Computed values

NaLi5F6 (space group C2/m) was studied in HSE, where its calculated energy gap equals 10.6 eV.
Within r²SCAN, Zr2Co3Si (space group R-3m) is found to have a calculated energy gap of 0.0 eV.
BaCaF4 (space group P4/mmm) was studied in r²SCAN, where its calculated energy gap equals 6.8 eV.
SrIr3Cu2 (space group P6/mmm) was studied in r²SCAN, where its calculated energy gap equals 0.0 eV.
RbNaIn2Te4 (space group I422) was studied in HSE, where its calculated energy gap equals 1.7 eV.
Ba2MgF6 (space group P-3m1) was studied in HSE, where its calculated energy gap equals 9.6 eV.
CsHg2Cl5 (space group C2/m) was studied in an optimally tuned hybrid with spin-orbit coupling, where its calculated energy gap equals 5.0 eV.
CsFeF3 (space group P63/mmc) was studied in GGA-PBE, where its calculated energy gap equals 0.2 eV.
Y2Cu2O5 (space group C2/c) was studied in r²SCAN, where its calculated energy gap equals 1.3 eV.
When Y2O2S (P-3m1) is measured, the band gap is 4.7 eV. hexagonal Y2O2S was studied in an optimally tuned hybrid with spin-orbit coupling, where its calculated energy gap equals 4.9 eV.
GdIrSn (space group P-62m) was studied in r²SCAN, where its calculated energy gap equals 0.0 eV.
PmMgAg2 (space group Fm-3m) was studied in GGA-PBEsol (remark: 4f levels left out), where its calculated energy gap equals 0.0 eV.